With LDA, we obtain for the CuLaCa₂ (110) surface [P4mm, tetragonal] (5.1 Å slab) (remark: doubtful: it includes the strain energy of another functional's geometry) a surface formation energy of 0.64 J/m2. With PBEsol+DMFT, we obtain for VAgO₃ [P1, triclinic] a largest paramagnetic-state d-shell local moment at long times of 0.071 Bohr magnetons and a largest instantaneous d-shell magnetic moment of 1.488 Bohr magnetons. With HSE, we obtain for Pt_V in corundum-type V₂O₃ [R3̄c, rhombohedral] (site fraction 1/16) a ΔE_sub of 8.03 eV. With PET-OMat-S (machine-learned potential), we obtain for neutral Va_N (site 7 of 8) in AlGa₆InN₈ [P3m1, trigonal] (vs. pure elements, 48 atoms/cell) a formation energy E_f of 2.79 eV. With GGA-PBEsol, we obtain for Gd substituting for Y (12-fold site) in Y3Cu4Si4 [C2/m] (1 in 9) a cell parameter a of 7.660 angstrom, a b of 13.55 angstrom, a unit cell dimension c of 4.100 angstrom, a mean dopant-site bond length (CN = 12) of 2.949 angstrom and a change in cell volume per atom of 0.203 %. Calculations on VInCaF₆ [P312, trigonal] with PBEsol+DMFT yield a largest paramagnetic-state d-shell local moment at long times of 1.964 Bohr magnetons and a largest instantaneous d-shell magnetic moment of 2.082 Bohr magnetons. With r2SCAN+SOC, we obtain for ZrHf₄C₄ [I4/m, tetragonal] a DOS within ~0.4 eV of EF of 0.261 states/eV per atom. With optB86b-vdW, we obtain for a neutral Si-on-Ge antisite in Zr2Ti2GeSi [P4mm] (24-atom cell, from the pure elements) (remark: doubtful: it includes the strain energy of another functional's geometry) a formation energy E_f of -0.04 eV.